formula; symmetry; method; result
LaNiN3; Cmmm; r2SCAN; "lanthanum 5d occupation number per atom 1.5; mean energy of the filled lanthanum 5d states measured from the Fermi level -3.03 eV; lanthanum 4f occupation number per atom 0.2; mean energy of the filled lanthanum 4f states measured from the Fermi level -2.11 eV; nickel 3d occupation number per atom 8.5; mean energy of the filled nickel 3d states measured from the Fermi level -2.42 eV"
La3Pt4Sb4; Immm; r2SCAN; "antimony 5s occupation number per atom 1.5; mean energy of the filled antimony 5s states measured from the Fermi level -10.33 eV; antimony 5p occupation number per atom 3.5; mean energy of the filled antimony 5p states measured from the Fermi level -3.80 eV"
γ′-Ni₃Al; No. 221; r2SCAN; "nickel 3d occupation number per atom 8.9; mean energy of the filled nickel 3d states measured from the Fermi level -2.07 eV; aluminum 3p occupation number per atom 2.4; mean energy of the filled aluminum 3p states measured from the Fermi level -4.37 eV"
willemite-type Zn₂GeO₄; -; r2SCAN; "zinc 3d occupation number per atom 9.9; mean energy of the filled zinc 3d states measured from the valence band edge -3.89 eV; germanium 4s occupation number per atom 0.5; mean energy of the filled germanium 4s states measured from the valence band edge -7.31 eV; germanium 4p occupation number per atom 1.0; mean energy of the filled germanium 4p states measured from the valence band edge -4.11 eV"